Computed values

Experiment gives BiAsO4 (phase not stated) a formation enthalpy of -795.21 kJ/mol (298.15 K). DFT-r2SCAN gives BiAsO4 [I41/a] (no spin) a ΔH_f of -1.4 eV per atom.

DFT-r2SCAN gives Cu2MgSnTe4 [I-4] a ΔH_f of -0.4 eV per atom.

DFT-HSE06 predicts that Al2SeO6 [P4_2/mnm] has a ΔH_f of -2.0 eV per atom.

r2SCAN+rVV10 predicts that HgSnS [P21/m] has a ΔH_f of -0.3 eV per atom.

DFT-r2SCAN gives double perovskite Ba2ScNbO6 [Fm-3m] a ΔH_f of -3.4 eV per atom.

r2SCAN+rVV10 gives Sc5AsSe5 [C2/m] a ΔH_f of -1.9 eV per atom.

In experiments on WO3 (P-1), the formation enthalpy is -843 kJ/mol, or -2.18 eV/atom (triclinic). r2SCAN+rVV10 predicts that triclinic WO3 [P-1] has a ΔH_f of -2.3 eV per atom.

r2SCAN+rVV10 predicts that Mg2MnWO6 [R3] has a ΔH_f of -2.6 eV per atom.

DFT-r2SCAN gives MnPd4 [I4/m] a ΔH_f of -0.3 eV per atom.

DFT-r2SCAN predicts that Ag3SF [R3] has a ΔH_f of -0.6 eV per atom.

DFT-r2SCAN gives InNb3O9 [P2_1] a ΔH_f of -2.7 eV per atom.

DFT-r2SCAN gives Ga7Sb(BF4)8 [I-42m] a ΔH_f of -2.5 eV per atom.